Simulation summary

According to CCSD(T)//ωB97X-D3(BJ), the dipolar dissociation (DD) channel e⁻ + CdH2 → H⁻ + [CdH]⁺ + e⁻ (gas phase) (remark: not checked against measurements) has a 0 K thermochemical threshold energy of 9.89 eV.
According to transition-state theory on optB88-vdW//r2SCAN+rVV10 (no better than guessing on published processes), the initial uptake of tetrakis(dimethylamido)hafnium after the inhibitor acetylacetone (enol) (100 Pa; a layer with a one-molecule gap in each cell wherever it stays) on bare W(110) vs. β-Si3N4(0001) (6.0 nm⁻² OH, 6.0 nm⁻² NH) (precursor at 10 Pa) (remark: r2SCAN+rVV10 missed its lab check on sticking probabilities; first steps on ideal surfaces, not a film's selectivity; the slab has a lower form; this approach missed its lab check on selectivity; uptake on W(110) is rough) has a base-10 logarithm of the W(110)-to-hydroxylated-Si3N4 uptake rate ratio at 150 °C of -3.6, a base-10 logarithm of the W(110)-to-hydroxylated-Si3N4 uptake rate ratio at 250 °C of -4.9 and a base-10 logarithm of the W(110)-to-hydroxylated-Si3N4 uptake rate ratio at 350 °C of -5.8.